magnesium mercury sulfide (Mg₃₈HgS₃₉) (No. 75), (110) face by DFT-r2SCAN → surface energy per unit area 0.57 J m⁻²
Li₆O₂Te (No. 62), (011) face by DFT-r2SCAN → surface energy per unit area 0.62 J m⁻²
scandium vanadium oxide (ScVO₃) (No. 148), (11-23) face by DFT-r2SCAN → surface energy per unit area 1.54 J m⁻²
Ta₄TiAlInLa₄O₂₀ (No. 2), (001) face by DFT-r2SCAN (remark: may be polar) → surface energy per unit area 0.35 J m⁻²